DFT results

Calculations on an O atom (of a hydroxyl; neighbours Zn at 1.96 Å (which has 4 O), Ga at 2.01 Å (4 O); H at 0.980 Å; 0.98 Å from the defect) at interstitial H (charge -1; as a hydroxyl; nearest metals Ga at 2.6 Å, Zn at 2.6 Å, Zn at 2.7 Å, In at 3.0 Å and Ga at 3.2 Å) in amorphous InGaZnO<sub>4</sub> with r2SCAN ΔSCF (remark: a learned potential made the glass; it may ionize in a larger cell; metals trap two of the electrons, and in HSE06 such forms are almost never as stable as charge +1; includes a lasting rearrangement of the glass; without the cell's charged background, about 0.2 eV higher per unit of positive charge) yield an O 1s core-level binding energy shift relative to the O average in the defect-free film of 0.43 eV.